* cubic Ra2ZrSnO6 (space group Fm-3m), -1% biaxial strain in the (001) plane: PET-MAD-S 1.6 (machine-learned potential) volume per atom 15.1 Å^3/atom
* Zn2ScNO2 (space group Cmc21): HSE06 calculated smallest direct gap 3.520 eV
* AlPtNiZn (space group I-4m2): HSE12 calculated band gap 0.00 eV
* orthorhombic SrZn2AlSi (space group Imm2): PBEsol longitudinal wave velocity of the polycrystalline aggregate 5.440 km/s, vt (polycrystal) 3.381 km/s, Debye temperature derived from elastic moduli 415.5 K
* Sc2Co3Al (space group R-3m): HSE06 (remark: doubtful: it relaxed to a cell whose proportions differ from the given one's by over 8%) volume per atom 13.9 Å^3/atom
* cubic AgTeF6 (space group Fm-3m), +2.4% biaxial strain in the (111) plane, other dimensions held: HISS calculated band gap 0.00 eV
* tetragonal BaSrCa2Sb2O (space group I4mm): RS-DDH calculated smallest direct gap 1.339 eV
* tetragonal Sc2InN3 (space group I4/mmm), at 20 GPa: mTASK calculated smallest direct gap 1.499 eV
* monoclinic ZrSe2Cl2 (space group C2/m): vdW-DF3-opt1 electron effective mass 0.38 m_e
* monoclinic Sr5CaO6 (space group C2/m): rigid-ion Morse (force field) (remark: without LO-TO splitting) maximum zone-center phonon frequency (no LO-TO splitting) 479 cm-1
* tetragonal Li2O (space group P42/mnm): PBEsol frequency of the lowest Γ-point optical mode (negative values denote imaginary frequencies) 148.8 cm-1, directionally averaged lattice thermal conductivity κL at 300 K 17.71 W/(m K), in-plane (⊥ c) lattice thermal conductivity at 300 K 14.24 W/(m K), phonon thermal conductivity along the c-axis at 300 K 24.67 W/(m K), average κL at 300 K (isotopically pure) 18.23 W/(m K)
* MoZn8 (space group I4/mmm): PBEsol B0 119 GPa